| Compound | Symmetry | Functional | Density [g/cm³] | Decomposition energy (negative if stable) [meV/atom] | E_coh [eV atom⁻¹] | Density of states at the Fermi level [per eV per atom] |
|---|---|---|---|---|---|---|
| TiGaGe | Cmcm | r2SCAN meta-GGA | 6.66 | 17 | 4.26 | 0.50 |